Calculated properties

| crystal | space group | case | method | remark | theoretical E$_{g}$ [eV] |
|---|---|---|---|---|---|
| LaZrCu | Cmcm | (001) surface, 4.9 Å film | HSE06 | - | 0.00 |
| Zr4Ti2Ni9 | Cm | - | r²SCAN | - | 0.00 |
| Ba2Ag4Sn2SeS5Te2 | P1 | - | HSE06 | - | 1.30 |
| NiCo2Pt | P3m1 | - | HSE06 | - | 0.00 |
| tetragonal Sc$_{2}$PdCu$_{2}$(110) surface | I4/mmm | 11.6 Å thick layer | r²SCAN+SOC | - | 0.00 |
| monoclinic K$_{3}$Ag$_{2}$AuAs$_{2}$ | C2/m | - | HSE06 | - | 1.67 |
| RbKNa2Se2 | P4mm | - | B1WC | - | 2.93 |
| monoclinic ordered In$_{0.5}$Al$_{0.5}$Cl$_{3}$ | C2 | - | HISS | - | 6.00 |
| orthorhombic InAl$_{2}$GaAs$_{2}$P$_{2}$ | Pmm2 | - | HSE06 | - | 1.79 |
| tetragonal CoNi$_{2}$Cu$_{2}$Al$_{5}$ | P4mm | - | PBEsol+DMFT | - | 0.00 |
| Bi$_{3}$SbS$_{6}$ | - | (110)-oriented slab, film thickness ~8 Å, plane indexed on the ordered lattice, O replacing the outermost S atoms | HSEsol | - | 1.71 |
| Zn5Cd3Hg2Se2Te8 | Pm | - | r²SCAN0 | - | 1.77 |
| hexagonal HfBC | P-6m2 | - | PBEsol | - | 0.00 |
| monoclinic ordered GeSe$_{0.25}$Te$_{0.75}$ | Pm | - | evGW@r²SCAN | doubtful | 0.18 |
| orthorhombic ordered K$_{0.6}$Na$_{0.4}$I(010) surface | Immm | 6.8 Å thick layer | GAM | - | 3.69 |
| trigonal La$_{3}$ZnIn$_{2}$(10-10) surface | P-3m1 | 9.4 Å thick layer | HISS | - | 0.00 |